Within r2SCAN+U+rVV10, Mn3In2F8 (space group C2/m) is found to have a layer spacing in the crystal of 6.59 Å and a shortest contact between layers of 3.34 Å.
C₉H₁₁ClCu₂O₁₀ (space group No. 63) was studied in r2SCAN+rVV10, where its layer spacing in the crystal equals 3.59 Å and its shortest contact between layers equals 1.81 Å.
Sr6IrAu (space group C2/m) was studied in r2SCAN+rVV10, where its layer spacing in the crystal equals 6.45 Å and its shortest contact between layers equals 4.39 Å.
Within r2SCAN+rVV10, HfTe₃ (hafnium tritelluride) (space group No. 11) is found to have a layer spacing in the crystal of 10.09 Å and a shortest contact between layers of 4.17 Å.
NiZr₂Se₆ (space group No. 12) was studied in r2SCAN+rVV10, where its layer spacing in the crystal equals 6.57 Å and its shortest contact between layers equals 3.58 Å.
NbTe₅ (space group No. 63) was studied in r2SCAN+rVV10, where its layer spacing in the crystal equals 7.26 Å and its shortest contact between layers equals 4.15 Å.
Sr6PdP (space group C2/m) was studied in r2SCAN+rVV10, where its layer spacing in the crystal equals 6.52 Å and its shortest contact between layers equals 4.43 Å.
CoNbTe₂ (space group No. 64) was studied in r2SCAN+rVV10, where its layer spacing in the crystal equals 7.34 Å and its shortest contact between layers equals 3.90 Å.
PtSbTe4 (space group P2/m) was studied in r2SCAN+rVV10, where its layer spacing in the crystal equals 5.77 Å and its shortest contact between layers equals 3.40 Å.
Within r2SCAN+rVV10, YAsSe₄ (space group No. 2) is found to have a layer spacing in the crystal of 7.01 Å and a shortest contact between layers of 3.62 Å.
BaCaZn (space group No. 63) was studied in r2SCAN+rVV10, where its layer spacing in the crystal equals 11.61 Å and its shortest contact between layers equals 4.56 Å.
NbOF3 (space group Cmcm) was studied in r2SCAN+rVV10, where its layer spacing in the crystal equals 4.09 Å and its shortest contact between layers equals 2.82 Å.
Within r2SCAN+rVV10, MgGeF₄ (space group No. 5) is found to have a layer spacing in the crystal of 6.30 Å and a shortest contact between layers of 2.84 Å.
AgSH (silver hydrosulfide) (space group No. 39) was studied in r2SCAN+rVV10, where its layer spacing in the crystal equals 5.89 Å and its shortest contact between layers equals 2.50 Å.
Ba₆IrAu (space group No. 12) was studied in r2SCAN+rVV10, where its layer spacing in the crystal equals 6.82 Å and its shortest contact between layers equals 4.67 Å.
Within r2SCAN+rVV10, V2WS6 (space group C2/m) is found to have a layer spacing in the crystal of 6.00 Å and a shortest contact between layers of 3.45 Å.